With hybrid DFT (HSE06), we obtain for the titanium molybdenum nitride TiMoN (space group Imma, orthorhombic) a computed band gap of 0.00 eV.